compound, theory, result
"TiN on 2.3 nm HfO2 and 0.5 nm SiO2, oxygen plane with 3 C", PBE, work of separation 8.66 J/m²
Ir Σ5(210) with B and Hf, VASP (PBEsol), work of separation 5.62 J/m²; segregation energy -1.44 eV per solute; embrittling potency 0.011 eV per solute
TaC/HfO2 (2.75 nm)/SiO2 (0.5 nm) with 3 N in the oxygen plane and 4 Ru in the contact plane, PBE, work of separation 4.57 J/m²
type-B CoSi2/Si interface at a doping concentration of 2.5 × 10²⁰ cm⁻³, our DFT code (LDA), work of separation 3.24 J/m²; Fermi level's depth in the slab's own bands 0.00 eV; log10 of the n-type contact resistivity -8.91 Ω cm²; log10 of the p-type contact resistivity -9.01 Ω cm²
hafnium-decorated Σ5(310) boundary of silver, our DFT code (PBE), work of separation 1.47 J/m²; segregation energy of the least bound solute -0.253 eV; boundary expansion 1.06 Å
Ir Σ5(210) with two Hf, VASP (PBEsol), work of separation 5.60 J/m²; segregation energy -0.641 eV per solute; embrittling potency 0.030 eV per solute
scandium-decorated Σ5(210) boundary of silver, our DFT code (PBE), work of separation 1.42 J/m²; segregation energy of the least bound solute -0.154 eV; boundary expansion 0.831 Å
"NiSi2–Si junction (A orientation, doping density 3 × 10²⁰ cm⁻³, Al fraction 1/3 in plane 2)", PBEsol, work of separation 2.56 J/m²
SiO2(0.5 nm)/HfO2(1.8 nm)/HfN heterostructure whose capping and oxygen planes respectively contain 1 Sr and 2 N atoms, PBEsol, work of separation 6.31 J/m²
Σ5(100) twist boundary in copper decorated with titanium and yttrium, VASP (PBEsol), work of separation 2.66 J/m²; segregation energy -1.04 eV per solute
Cu Σ5(310) GB + B + V, our DFT code (PBE), work of separation 2.95 J/m²; segregation energy -1.04 eV per solute; embrittling potency -0.382 eV per solute
"high-k/metal gate stack (TiC, 2.1 nm HfO2, 0.5 nm SiO2 IL) with 2 Zr at the cap plane, 3 atom(s) missing from the O plane, 4 missing from the contact plane and 2 N + 1 O present in the second plane", PBEsol rigid separation, work of separation 9.51 J/m²
"ZrN/HfO2 (2.3 nm)/SiO2 (0.7 nm) gate stack with 2 Al in the cap plane, 3 vacancies in the oxygen plane, 4 vacancies in the contact plane and 3 O in the second plane", PBEsol rigid separation, work of separation 6.41 J/m²
Au Σ5(310) GB + Ge + Y, our DFT code (PBE), work of separation 1.56 J/m²; segregation energy -0.521 eV per solute; boundary expansion 1.77 Å
WC on 2.3 nm HfO2 and 0.7 nm SiO2, PBEsol rigid separation, work of separation 2.51 J/m²
"NbN metal gate on 1.4 nm of HfO2 over a 0.8 nm SiO2 interfacial layer (3 N introduced into the oxygen plane, 4 W into the contact plane, 4 C into the second plane)", PBE, work of separation 6.32 J/m²